purple gold (AuAl2), (111) plane strained biaxially by +2% by PBEsol => calculated VBM–CBM gap 0.00 eV [expt.: unstrained AuAl2 (Fm-3m): band gap 0 eV (a metal, no gap)]
NbBiCa2O6 in C2/m by PBEsol => calculated VBM–CBM gap 1.85 eV
C2H4N2S2 in P21/c by vdW-DF-cx => calculated VBM–CBM gap 2.08 eV
Pt3V2 in Immm, pressure: 6 GPa by PBEsol+DMFT => calculated VBM–CBM gap 0.00 eV
Zr4Pt7Ge6 in Im-3m, at 5 GPa by r2SCAN => calculated VBM–CBM gap 0.00 eV
Bi2GeO5 in Cmc21, -3.6% uniaxial strain along [010], other dimensions held by mBJ => calculated VBM–CBM gap 3.92 eV [expt.: Bi2GeO5 (orthorhombic, Cmc21): optical gap 3.35 eV (powder, nanostructure, from absorption edge near 370 nm, nanosheet microflowers, UV-vis diffuse reflectance)]
Al3Co2Fe3 in R3m, pressure: 12 GPa by PBEsol+DMFT => calculated VBM–CBM gap 0.00 eV
MgCoTi2 in F-43m, with the lattice vectors of Mn2CoMg by BEEF-vdW => calculated VBM–CBM gap 0.00 eV